Computed values

Formula & Symmetry & Case & Functional & Remark & Result \\
\hline
hexagonal Hf$_{5}$NiSn$_{3}$ & No. 193 & compare: mixture & DFT (PBEsol) & - & volume V from the PBE functional revised for solids (PBEsol) 19.83 A^3/atom; formation energy calculated with the PBEsol functional -0.478 eV per atom \\
monoclinic FeSbS & No. 14 & - & hybrid DFT (HSE06) & - & calculated minimum direct energy gap 1.67 eV \\
Ti16Ge4CN7 & Pm & no spin & DFT (r2SCAN) & - & calculated band gap 0.00 eV \\
triclinic Sr$_{2}$MoO$_{5}$ & No. 1 & - & hybrid DFT (HSE06) & - & calculated band gap 3.50 eV \\
tetragonal ordered Al$_{2}$CSe$_{0.5}$S$_{0.5}$ & No. 82 & - & hybrid DFT (HSE06) & - & calculated minimum direct energy gap 2.28 eV; calculated band gap including spin-orbit coupling 2.24 eV; mass per unit volume 3.20 g/cm3; E$_{hull}$ (compound itself excluded from the hull) 8 meV atom⁻¹ \\
AgMg2InTe4 & I-42m & - & DFT (r2SCAN) & no self-trapped carrier was found & self-trapping energy for holes 0.00 eV \\
orthorhombic Mg$_{2}$RhIn$_{5}$ & No. 63 & (021) surface & DFT (r2SCAN) & - & surface energy γ 0.63 J/m^2 \\
monoclinic ordered BeSnAs$_{0.5}$P$_{1.5}$ & No. 5 & hydrogen at an interstitial site ($\mathrm{H_{i}}$) & the study of a defect (r2SCAN, against HSE06's band edges) & - & defect formation energy at mid-gap under the most favorable growth conditions 1.79 eV \\
monoclinic YB$_{5}$O$_{9}$ (yttrium pentaborate) & No. 14 & - & DFT (r2SCAN) & - & bulk elastic modulus 94 GPa \\
monoclinic PrLu$_{31}$O$_{32}$(O$_{2}$)$_{16}$ & No. 8 & - & DFT (r2SCAN) & - & mean atomic volume 12.2 A^3/atom \\
orthorhombic NiGaAlO$_{4}$ & No. 74 & - & DFT (r2SCAN) & - & magnetization M 0.00 μ_B/atom \\
Hf2CN & R-3m & - & r2SCAN+rVV10 & - & mass per unit volume 13.28 g/cm3; E$_{hull}$ (compound itself excluded from the hull) 9 meV atom⁻¹; cohesive energy of the solid 8.09 eV per atom; D(E$_{F}$) 0.22 per eV per atom \\